Computed values

Task: estimate the rev-vdW-DF2 result for the band of the skeletal bend at Al bonded to three F and three O (mixed with the symmetric Al-F stretch of F bonded to two Al; motion of the slab's own bonds; one mode per cell) on fluorinated α-Al2O3(0001), with 15.3 bridging F per nm² (1.4 nm² cell) (remark: not checked against measurements; less sure, as it couples to atoms that were held).
Answer: infrared intensity per cell for polarization perpendicular to the surface 680 km/mol

Task: estimate the r2SCAN result for an In atom (neighbours O at 2.06, 2.13, 2.13, 2.17 and 2.21 Å; nearest metal Zn at 2.91 Å; 6.48 Å from the defect) at an O vacancy holding one H (charge 0; as H on metal; the missing O was bonded to 1 In, 1 Ga and 1 Zn; nearest metals Zn at 1.9 Å, In at 2.3 Å, Ga at 3.2 Å, In at 3.7 Å and In at 3.8 Å) in amorphous InGaZnO4 of low density (5.24 g/cm³) (remark: a learned potential made the glass; it may ionize in a larger cell; this form is never the stable one in HSE06).
Answer: s-projected atomic spin population (PAW sphere) 0.015 electrons, spin-up minus spin-down p occupancy of the atom's PAW sphere 0.001 electrons and d component of the site-projected spin magnetisation (PAW sphere) 0.000 electrons

Task: estimate the r2SCAN result for a Si3≡Si• dangling bond near the Al2O3/Si(001) interface (0.5 Å into the Si from interface 2, the lower (001) face of Si against Al2O3, total charge 0, reaction: Si-H → bare Si + H in a nearby bond) (remark: one path at one site in one model; the same calculation in HSE06 missed its lab check).
Answer: forward reaction barrier 2.33 eV, reverse activation energy 0.69 eV and E_FS − E_IS 1.64 eV

Task: estimate the ωB97M-V/SMD//B3LYP-D4 with no outer waters result for the aqueous conversion of [Al(C2HO4)(H2O)4]²⁺ (octahedral, singlet, ligand bound by 2 carboxyl O, protonated at carboxyl O) to [Al(C2HO4)(H2O)5]²⁺ (octahedral, singlet, ligand bound by 1 carboxyl O, protonated at carboxyl O) (balanced by liquid water; ligand, in any protonation state: oxalate) (remark: not checked against measurements).
Answer: Gibbs energy change under standard-state conditions at 25 °C -0.6 kJ/mol